Simulation summary

r2SCAN meta-GGA run on Sn4Zr3Er2 in P2_1/c, (001) slab finished: work function φ = 3.59 eV
r2SCAN+rVV10 run on Sn3Pb in P-4m2, (001) slab finished: work function φ = 4.51 eV
r2SCAN meta-GGA run on Sc2Tc3Si4 in P21/c, (100) surface finished: work function φ = 4.54 eV
r2SCAN meta-GGA run on MnP-type cobalt monophosphide, (001) slab finished: work function φ = 5.12 eV
r2SCAN meta-GGA run on CsCl-type ruthenium monosilicide in Pm-3m, (210) slab finished: work function φ = 4.72 eV
r2SCAN meta-GGA run on NiVGe in Pnma, (101) slab finished: work function φ = 4.29 eV
r2SCAN meta-GGA run on HoCo2Si2 in I4/mmm, (103) surface, no spin finished: work function φ = 4.19 eV
r2SCAN+rVV10 run on PtTiSi in Pnma, (101) slab finished: work function φ = 4.23 eV